Q: What does LDA give for the (100) surface of FePt2Ni (I-4m2) (5.6 Å film) (remark: doubtful: it includes the strain energy of another functional's geometry)?
A: The γ$_{surf}$ is 2.6 J/m^2.

Task: estimate the HSE06 result for a (001) slab of iron cobalt silicide Fe$_5$Co$_6$Si (Immm) (17.7 Å thick layer) (remark: doubtful: it includes the strain energy of another functional's geometry).
Answer: γ$_{surf}$ 2.8 J/m^2

Task: estimate the r2SCAN result for a (101) slab of Hf$_4$RhCu intermetallic (P4/mmm) (12.2 Å thick layer).
Answer: γ$_{surf}$ 2.3 J/m^2

Task: estimate the PBEsol result for a (100) slab of NiAg$_2$Zn$_5$ intermetallic (I4/mmm) (8.0 Å thick layer).
Answer: γ$_{surf}$ 1.2 J/m^2

Q: What does r²SCAN+D3(BJ) give for a (010) slab of yttrium(III) sulfide (Pnma) (5.7 Å thick layer)?
A: The γ$_{surf}$ is 1.1 J/m^2.

Task: estimate the r2SCAN result for a (11-20)-oriented surface of SrHfB2C2 (P-3m1) (8.9 Å film).
Answer: γ$_{surf}$ 0.9 J/m^2

Task: estimate the HISS result for the (100) surface of KHSe3 (P-1) (6.3 Å film) (remark: doubtful: it includes the strain energy of another functional's geometry).
Answer: γ$_{surf}$ 0.1 J/m^2

Task: estimate the HSE06 result for a (100) slab of Mg$_2$Zn$_3$S$_4$Se (Imm2) (7.8 Å thick layer).
Answer: γ$_{surf}$ 0.5 J/m^2

Q: What does r2SCAN give for a (010) slab of TiNbAl$_6$ intermetallic (C2/m) (7.6 Å thick layer)?
A: The γ$_{surf}$ is 2.1 J/m^2.

Q: What does PET-OMat-S+D3(BJ) (machine-learned potential) give for a (100) slab of Ga$_4$NAs$_2$Sb (I$\bar{4}$2m) (5.5 Å thick layer)?
A: The γ$_{surf}$ is 0.9 J/m^2.

Q: What does r²SCAN+rVV10 give for a (11$\bar{2}$0) slab of uranium lanthanum oxide ULa$_2$O$_6$ (P$\bar{3}$m1) (7.8 Å thick layer)?
A: The γ$_{surf}$ is 1.2 J/m^2.

Q: What does r2SCAN give for a (100) slab of hafnium cobalt silicide HfCoSi (P4/nmm) (7.4 Å thick layer)?
A: The γ$_{surf}$ is 2.6 J/m^2.

Q: What does r2SCAN give for a (010) slab of copper cadmium gallium sulfide CuCdGaS$_3$ (Cm) (3.8 Å thick layer)?
A: The γ$_{surf}$ is 0.4 J/m^2.

Task: estimate the r2SCAN result for a (010) slab of calcium bismuth oxide CaBi$_2$O$_4$ (Fdd2) (14.9 Å thick layer) (remark: doubtful: it includes the strain energy of another functional's geometry).
Answer: γ$_{surf}$ 0.5 J/m^2

Task: estimate the r2SCAN result for a (010) slab of SrY$_2$Ni$_4$Ga$_2$ intermetallic (C2/m) (8.1 Å thick layer).
Answer: γ$_{surf}$ 1.4 J/m^2

Q: What does BEEF-vdW give for a (110) slab of Ti$_4$Co$_5$Ag intermetallic (P4/mmm) (4.2 Å thick layer) (remark: doubtful: it includes the strain energy of another functional's geometry)?
A: The γ$_{surf}$ is 1.8 J/m^2.